aphthitalite (K$_{3}$Na(SO$_{4}$)$_{2}$) (element: S, hole: whole) was studied in HSE06, with a whole hole, where its HSE06 S K-edge energy at the first inflection point equals 2479.3 eV, its photon energy of the first S K-edge NEXAFS peak at the HSE06 level equals 2479.8 eV, its cross section σ at the first sulfur K-edge NEXAFS peak with the HSE06 hybrid functional equals 1.182 Mb and its energy of the strongest S K-edge peak (HSE06) equals 2479.8 eV.